Simulation summary

Pd(111) surface carrying 1.3 adsorbed oxygen atoms per nm², with no termination before adsorption, reaction O(g) → O(surface), cell area 0.79 nm²; RPBE//r2SCAN+rVV10 (remark: r2SCAN+rVV10 missed its lab check; its electronic state is in doubt; r2SCAN+rVV10's magnetism here may be an artefact); mean energy change of the reaction on going from zero to this coverage: -3.74 eV